Computed values

formula; functional; ΔE (vs. I-43d phase) [meV atom⁻¹]
cubic silicon nitride; PET-OMAD-S (machine-learned potential); -7.14